compound  case  theory  remark  result
clean NiAl(110) with adsorbed B$_2$H$_6$  associative (non-dissociative) adsorption at 1.08 nm⁻²  rev-vdW-DF2  partly dissociated, with a bond stretched by over 18%; at best metastable, as a reacted form is lower in r2SCAN+rVV10  shortest H(adsorbate)-Ni(surface) bond length 1.54 Å
InMe3 adsorbed on bare Ni(111)  coverage 1.20 per nm², intact  r²SCAN+rVV10  at best metastable, as a reacted form is lower in r2SCAN+rVV10  shortest H(adsorbate)-Ni(surface) bond length 2.02 Å; largest change in d(In–C) from the free to the adsorbed molecule 0.024 Å; largest change in d(C–H) from the free to the adsorbed molecule 0.017 Å